Simulation summary

formula & space group & case & method & result \\
\hline
(11-20)-oriented ordered In0.75Ga0.25N surface & No. 160 & 3.4 Å thick & PET-MAD-S 1.6+D3(BJ) (machine-learned potential) & surface energy per unit area 1.4 J m-2 \\
TaW2MoS8 & No. 25 & P_S center (next to 2 Ta and 1 W), site fraction 1/16 & r²SCAN+D3(BJ) & unit-cell edge length a 3.217 angstrom; unit cell dimension b 12.24 angstrom; lattice parameter c 5.563 angstrom; average distance from the impurity site to the 3 nearest atoms 2.429 angstrom; atomic volume change ΔΩ/Ω0 0.083 % \\